Calculated properties

- Ca3Zn8In (#160): r²SCAN states at the Fermi level per eV per atom of its element (Ca 3d) 0.55, states at the Fermi level per eV per atom of its element (Zn 3d) 0.008, states at the Fermi level per eV per atom of its element (In 5s) 0.083, states at the Fermi level per eV per atom of its element (In 5p) 0.35
- NbFe6Al6 (Immm): r²SCAN states at the Fermi level per eV per atom of its element (Nb 4d) 1.48, states at the Fermi level per eV per atom of its element (Fe 3d) 0.76, states at the Fermi level per eV per atom of its element (Al 3p) 0.19
- Sc6Au2CO (#225): r²SCAN states at the Fermi level per eV per atom of its element (Sc 3d) 1.51, states at the Fermi level per eV per atom of its element (Au 5d) 0.12, states at the Fermi level per eV per atom of its element (C 2p) 0.035, states at the Fermi level per eV per atom of its element (O 2p) 0.016
- TiPt4Zn2Ga (#123): r²SCAN states at the Fermi level per eV per atom of its element (Ti 3d) 0.91, states at the Fermi level per eV per atom of its element (Pt 5d) 0.18, states at the Fermi level per eV per atom of its element (Zn 3d) 0.006, states at the Fermi level per eV per atom of its element (Ga 4s) 0.051, states at the Fermi level per eV per atom of its element (Ga 4p) 0.21
- W3Cr4 (#139): r²SCAN states at the Fermi level per eV per atom of its element (W 5d) 0.18, states at the Fermi level per eV per atom of its element (Cr 3d) 0.19
- Sc3CuZn2 (#123): r²SCAN states at the Fermi level per eV per atom of its element (Sc 3d) 0.96, states at the Fermi level per eV per atom of its element (Cu 3d) 0.10, states at the Fermi level per eV per atom of its element (Zn 3d) 0.017
- Ba2RhIrZn6 (#166): r²SCAN states at the Fermi level per eV per atom of its element (Ba 5d) 1.01, states at the Fermi level per eV per atom of its element (Rh 4d) 0.33, states at the Fermi level per eV per atom of its element (Ir 5d) 0.20, states at the Fermi level per eV per atom of its element (Zn 3d) 0.011
- Hf4FeCo (#97): r²SCAN states at the Fermi level per eV per atom of its element (Hf 5d) 0.70, states at the Fermi level per eV per atom of its element (Fe 3d) 0.61, states at the Fermi level per eV per atom of its element (Co 3d) 0.42
- TiNb3C4 (Cmmm): r²SCAN states at the Fermi level per eV per atom of its element (Ti 3d) 0.45, states at the Fermi level per eV per atom of its element (Nb 4d) 0.53, states at the Fermi level per eV per atom of its element (C 2p) 0.17
- TaV3Ru4 (#166): r²SCAN states at the Fermi level per eV per atom of its element (Ta 5d) 0.31, states at the Fermi level per eV per atom of its element (V 3d) 1.36, states at the Fermi level per eV per atom of its element (Ru 4d) 0.43
- Cr2MnPd9 (#123): r²SCAN states at the Fermi level per eV per atom of its element (Cr 3d) 1.51, states at the Fermi level per eV per atom of its element (Mn 3d) 0.18, states at the Fermi level per eV per atom of its element (Pd 4d) 1.06
- Fe3Pt (I4/mmm): r²SCAN states at the Fermi level per eV per atom of its element (Fe 3d) 0.47, states at the Fermi level per eV per atom of its element (Pt 5d) 0.20
- TaNi2Pt (#63): r²SCAN states at the Fermi level per eV per atom of its element (Ta 5d) 0.72, states at the Fermi level per eV per atom of its element (Ni 3d) 0.36, states at the Fermi level per eV per atom of its element (Pt 5d) 0.18
- V6NiAu (#200): r²SCAN states at the Fermi level per eV per atom of its element (V 3d) 1.08, states at the Fermi level per eV per atom of its element (Ni 3d) 0.60, states at the Fermi level per eV per atom of its element (Au 5d) 0.17
- LaCu2 (#141): r²SCAN states at the Fermi level per eV per atom of its element (La 5d) 0.99, states at the Fermi level per eV per atom of its element (La 4f) 0.11, states at the Fermi level per eV per atom of its element (Cu 3d) 0.075
- Tm4Rh7Ge6 (#229): r²SCAN states at the Fermi level per eV per atom of its element (Tm 5d) 0.50, states at the Fermi level per eV per atom of its element (Rh 4d) 0.45, states at the Fermi level per eV per atom of its element (Ge 4s) 0.030, states at the Fermi level per eV per atom of its element (Ge 4p) 0.30